Calculated properties

F-43m GaAs(110) on F-43m InP(110); r²SCAN+rVV10 (remark: this method missed its lab check); conduction band offset (GaAs relative to InP): 0.19 eV [experiment: the interface of InP with GaAs: conduction band offset 0.43 eV (in size)]
PbFI on WSi2N4; r²SCAN+rVV10 with HSE06 band edges (remark: this method failed a lab check: barrier for holes); valence band offset (WSi2N4 relative to PbFI): 1.265 eV
Ca3SnO(100) deposited on BaMg2Bi2(10-11); r²SCAN+rVV10; work per unit area to separate the interface into two free surfaces: 0.91 J m-2; shortest nearest-neighbour distance across the interface: 2.66 Å; interfacial dipole: -1.05 eV
IrGe(001) deposited on CaMoO4(001); r²SCAN+rVV10; shortest nearest-neighbour distance across the interface: 1.94 Å; interfacial dipole: 0.46 eV
Mo-ended Mo2B(001)/Ca(111) interface; r²SCAN+rVV10; reversible work per unit area to separate the interface into two free surfaces: 2.24 J m-2; work of adhesion (capped at twice the metal surface energy): 1.12 J m-2; θ_c: 0 degrees; interface spacing: 2.66 Å
BaMoO3(110) deposited on CuBSe2(101); r²SCAN+rVV10 (remark: this method failed a lab check: work of separation); work per unit area to separate the interface into two free surfaces: 1.07 J m-2
Hf5Ga3 on In2AsP(001); r²SCAN; interfacial energy σ: -0.25 J m-2
LaCd(110) deposited on Ca3GeO(121); r²SCAN+rVV10; shortest nearest-neighbour distance across the interface: 2.95 Å; interfacial dipole: 1.38 eV
hexagonal La(0001) deposited on trigonal Si3N4(10-10); r²SCAN+rVV10; shortest nearest-neighbour distance across the interface: 2.25 Å; interfacial dipole: -0.43 eV
Fm-3m Pd(100) on Pnma Ca2GeO4(010); r²SCAN+rVV10 with HSE06 band edges (remark: this method failed a lab check: a barrier's change between two metals on one substrate); n-type SBH: 1.96 eV; p-type SBH: 3.49 eV
interface between crystalline Pt3Ni and a-HfO2, with 2 interfacial O atoms per nm²; r²SCAN (remark: a learned potential made the glass; this method failed its lab check); EWF: 5.459 eV
zinc-blende BN(100)/K2PtS2(001) heterojunction; r²SCAN+rVV10 with HSE06 band edges; valence band offset (BN relative to K2PtS2): 0.68 eV; conduction band offset (BN relative to K2PtS2): 4.06 eV
ML PdSe2 supported on In(001); r²SCAN+rVV10 (remark: the sheet didn't stay whole); unrelaxed interfacial cleavage energy: 0.696 J m-2; interface distance d: 2.586 Å; work function Φ of the contact: 4.045 eV; E_vac(with sheet) − E_vac(without sheet): 0.519 eV
NdS(100) deposited on trigonal La2O3(0001); r²SCAN+rVV10 (remark: this method failed a lab check: work of separation); work per unit area to separate the interface into two free surfaces: 0.84 J m-2
WSe2(0001) deposited on MgAl2O4(111); r²SCAN+rVV10; work per unit area to separate the interface into two free surfaces: 0.74 J m-2; shortest nearest-neighbour distance across the interface: 2.43 Å; interfacial dipole: 0.32 eV
YSi(010)/AgMg(110) interface; r²SCAN+rVV10; reversible work per unit area to separate the interface into two free surfaces: 1.63 J m-2; work of adhesion (capped at twice the metal surface energy): 1.63 J m-2; θ_c: 60 degrees; interface spacing: 2.58 Å